First-principles data

| Crystal | Space group | Case | Functional | Remark | Result |
|---|---|---|---|---|---|
| Co3NiSi8 | No. 139 | biaxially strained by +2.25% in the (001) plane | PBEsol | - | density of states N(E) averaged over approximately EF ± 0.4 eV 0.272 states/eV per atom; strain energy 8.725 meV per atom; average of the two in-plane principal stresses (tension taken as positive) 5.109 GPa |
| PtPdNi2Si4 | No. 6 | - | PBE | - | density of states N(E) averaged over approximately EF ± 0.4 eV 0.276 states/eV per atom |
| HfMoWTiO8 | No. 47 | (100) plane strained biaxially by +2%, remaining dimensions unchanged | PBE | doubtful: the average over energy may be far from the value at the Fermi level itself, and can even change the other way | density of states N(E) averaged over approximately EF ± 0.4 eV 0.482 states/eV per atom |
| Ti3Mo3Al2C4 | No. 164 | - | LDA | - | density of states N(E) averaged over approximately EF ± 0.4 eV 0.397 states/eV per atom |
| TaNb5N6 | No. 189 | biaxially strained by -1.6% in the (0001) plane | revPBE | - | density of states N(E) averaged over approximately EF ± 0.4 eV 0.188 states/eV per atom; strain energy 12.54 meV per atom; average of the two in-plane principal stresses (tension taken as positive) -12.10 GPa |
| B3N2Sb | No. 187 | - | r2SCAN+rVV10 | doubtful | density of states N(E) averaged over approximately EF ± 0.4 eV 0.143 states/eV per atom |
| MnFe2Co8Ni | No. 35 | biaxially strained by -2.4% in the (001) plane | PBE | - | density of states N(E) averaged over approximately EF ± 0.4 eV 1.196 states/eV per atom; spin polarisation in the vicinity of the Fermi level -40.01 %; max. atomic spin moment ms 2.752 Bohr magnetons; average of the two in-plane principal stresses (tension taken as positive) -6.136 GPa |
| InB5N4As2 | No. 8 | - | PBE | doubtful: the cell's symmetry or starting geometry may have kept it from a lower structure | density of states N(E) averaged over approximately EF ± 0.4 eV 0.088 states/eV per atom |
| RuCo3Si8 | C2/m | - | PBEsol | - | density of states N(E) averaged over approximately EF ± 0.4 eV 0.407 states/eV per atom |
| NbW3Se8 | No. 44 | -4.5% [001] uniaxial strain | optB88-vdW | doubtful | density of states N(E) averaged over approximately EF ± 0.4 eV 0.289 states/eV per atom |
| gamma-brass (Cu5Zn8) | - | (001) plane strained biaxially by +1%, remaining dimensions unchanged | PBE | doubtful | density of states N(E) averaged over approximately EF ± 0.4 eV 0.210 states/eV per atom |
| PtCu5Al6 | No. 47 | - | PBE | - | density of states N(E) averaged over approximately EF ± 0.4 eV 0.234 states/eV per atom |
| BeVMn | No. 40 | biaxially strained by +0.5% in the (001) plane | PBEsol | - | density of states N(E) averaged over approximately EF ± 0.4 eV 0.853 states/eV per atom; strain energy 0.635 meV per atom; average of the two in-plane principal stresses (tension taken as positive) 2.041 GPa |
| FeAl6 | No. 63 | - | LDA | - | density of states N(E) averaged over approximately EF ± 0.4 eV 0.332 states/eV per atom |
| MnZnPI | No. 8 | (010) plane strained biaxially by +2.25%, remaining dimensions unchanged | BLYP | - | density of states N(E) averaged over approximately EF ± 0.4 eV 0.192 states/eV per atom; max. atomic spin moment ms 4.292 Bohr magnetons |
| TiPt3SSe7 | No. 6 | P = 1 GPa | LDA | - | density of states N(E) averaged over approximately EF ± 0.4 eV 0.256 states/eV per atom |